Computed values

Si₂N₂O with an amorphous structure, reaction Si-N + HF → Si-F + H-N of one molecule with one Si-N bond, in the absence of the molecule, at one typical unreacted 1.75 Å bond, where the Si to be attacked has 4 N ligands and the leaving N binds 3 Si at 109° and 121° to that bond by r²SCAN+rVV10 (remark: a learned potential made the glass) => Bader charge on the attacked Si atom 3.07 e, Bader charge on the leaving N atom -2.27 e
amorphous SiO2 with one OH group to six Si (modelled as Si36O75H6), reaction Si-OH + H2O → Si-OH + H2O of one molecule with one Si-OH bond, at one 1.62 Å bond picked for a low product, with the attacked Si bonded to 4 O, and the leaving O to 1 H and 1 Si at an angle of 116° to the bond, before the molecule comes by r²SCAN+rVV10 (remark: the glass is a bond-switching model) => Bader charge on the attacked Si atom 3.26 e, Bader charge on the leaving O atom -1.44 e
silicon-rich a-SiN:H ([H] = 13 at.%, cell composition Si₅₂N₅₆H₁₆), reaction Si-N + NH3 → Si-NH2 + H-N of one molecule with one Si-N bond, single representative site, originally r(Si–N) = 1.75 Å, 4 N on the target Si, 3 Si on the leaving N, angles to the bond 118°/127°, molecule alongside prior to reaction by r²SCAN+rVV10 (remark: the glass is a bond-switching model) => Bader charge on the attacked Si atom 3.08 e, Bader charge on the leaving N atom -2.30 e, Bader charge of the molecule-derived N -1.20 e, Bader effective charge of the H atom that undergoes transfer 0.41 e
a-SiC:H with 42 at.% H (modeled as Si₄₀C₄₄H₆₀), reaction Si-Si + HCl → Si-Cl + H-Si of one molecule with one Si-Si bond, at one 2.4 Å bond picked for a low transition state, with the attacked Si bonded to 3 C and 1 Si, and the leaving Si to 3 C and 1 Si at angles of 96°, 101° and 118° to the bond, with the molecule beside it, before it reacts by r²SCAN+rVV10 (remark: the glass is a bond-switching model) => Bader charge on the attacked Si atom 2.11 e, Bader charge on the leaving Si atom 2.01 e, Bader charge of the molecule-derived Cl -0.38 e, Bader effective charge of the H atom that undergoes transfer 0.32 e
hydrogenated amorphous silicon carbonitride (SiCN:H) with 39% H (modelled as Si36N22C28H54), reaction Si-C + HCl → Si-Cl + H-C of one molecule with one Si-C bond, at one 1.91 Å bond picked as typical, with the attacked Si bonded to 1 N and 3 C, and the leaving C to 4 Si at angles of 99°, 102° and 108° to the bond, in the product by r²SCAN+rVV10 (remark: the glass is a bond-switching model; the molecule splits at another bond first) => Bader charge on the attacked Si atom 2.84 e, Bader charge on the leaving C atom -2.09 e, Bader charge of the molecule-derived Cl -0.77 e, Bader effective charge of the H atom that undergoes transfer 0.01 e
hydrogenated amorphous silicon carbonitride (SiCN:H) with 21% H (modelled as Si46N32C26H28), reaction Si-N + HF → Si-F + H-N of one molecule with one Si-N bond, at one 1.73 Å bond picked as typical, with the attacked Si bonded to 2 N and 2 C, and the leaving N to 3 Si at angles of 121° and 122° to the bond, in the product by r²SCAN+rVV10 (remark: the glass is a bond-switching model; the attacked bond doesn't fully break) => Bader charge on the attacked Si atom 3.01 e, Bader charge on the leaving N atom -1.98 e, Bader charge of the molecule-derived F -0.87 e, Bader effective charge of the H atom that undergoes transfer 0.43 e
porous organosilicate glass (SiCOH) with two methyl groups to three Si (modelled as Si27C18O45H54), reaction Si-O + HF → Si-F + H-O of one molecule with one Si-O bond, at one 1.63 Å bond picked as typical, with the attacked Si bonded to 3 O and 1 C, and the leaving O to 2 Si at an angle of 133° to the bond, at the transition state by r²SCAN+rVV10 (remark: the glass is a bond-switching model) => Bader charge on the attacked Si atom 3.14 e, Bader charge on the leaving O atom -1.57 e, Bader charge of the molecule-derived F -0.81 e, Bader effective charge of the H atom that undergoes transfer 0.69 e
Si₃N₄ with an amorphous structure, reaction Si-N + HF → Si-F + H-N of one molecule with one Si-N bond, pre-reaction complex at one 1.66 Å bond chosen for its low TS energy, attacked Si coordinated by 4 N, leaving N by 3 Si at 113° and 121° to that bond by r²SCAN+rVV10 (remark: a learned potential made the glass) => Bader charge on the attacked Si atom 3.06 e, Bader charge on the leaving N atom -2.33 e, Bader charge of the molecule-derived F -0.83 e, Bader effective charge of the H atom that undergoes transfer 0.76 e